Calculated properties

Crystal; Space group; System; Theory; Result
Co5Al7; Amm2; +4.5% shear strain between [100] and [010]; GAM; "density of states within about 0.4 eV of the Fermi energy 0.851 states/eV per atom; spin polarisation in the vicinity of the Fermi level -44.24 %; largest on-site spin moment 1.205 μB"
TiWAl₁₀; P312, no. 149; -; HSE06; "density of states within about 0.4 eV of the Fermi energy 0.268 states/eV per atom; spin polarisation in the vicinity of the Fermi level -39.06 %"
Ca3Fe2O5Br2; I4/mmm; -4.5% biaxial strain in the (001) plane; r2SCAN+D3(BJ); "density of states within about 0.4 eV of the Fermi energy 0.221 states/eV per atom; spin polarisation in the vicinity of the Fermi level -53.09 %; largest on-site spin moment 3.612 μB; strain energy 41.21 meV/atom; mean in-plane stress σ_∥ (positive = tensile) -11.00 GPa"
Ba₈Cd₃Cu₃Zn₂; P1, no. 1; -; r2SCAN+D3(BJ)-ATM; density of states within about 0.4 eV of the Fermi energy 0.894 states/eV per atom
Pt₉LiAg₂; P3̄m1, no. 164; (0001)-plane biaxial strain: +1.6%; PBEsol; "density of states within about 0.4 eV of the Fermi energy 0.812 states/eV per atom; strain energy 8.067 meV/atom; mean in-plane stress σ_∥ (positive = tensile) 5.429 GPa"
Zr₃Si; Pm3̄m, no. 221; -; HSE06; density of states within about 0.4 eV of the Fermi energy 0.792 states/eV per atom
LaY₃Ag₄O₄; I4mm, no. 107; -; optPBE-vdW; density of states within about 0.4 eV of the Fermi energy 0.222 states/eV per atom
Sn3Cu2AgS8; R-3m; on the lattice of Ti3Cu2AgS8; r2SCAN+SOC; density of states within about 0.4 eV of the Fermi energy 0.278 states/eV per atom
La₃Pt₂O₇; I4/mmm, no. 139; at the lattice parameters of La₃Ni₂O₇; r²SCAN; density of states within about 0.4 eV of the Fermi energy 0.131 states/eV per atom
Pd₅Ni₄; Immm, no. 71; non-spin-polarized; r²SCAN; "density of states within about 0.4 eV of the Fermi energy 2.002 states/eV per atom; total energy minus that of the run with ferromagnetic starting moments 223.3 meV per Ni atom"
Ti₃Cr₃CN₅; P3m1, no. 156; -; r2SCAN+rVV10; "density of states within about 0.4 eV of the Fermi energy 0.364 states/eV per atom; spin polarisation in the vicinity of the Fermi level 36.62 %; largest on-site spin moment 2.875 μB"
Sc₂NiPd; P4/mmm, no. 123; -; LDA; density of states within about 0.4 eV of the Fermi energy 0.749 states/eV per atom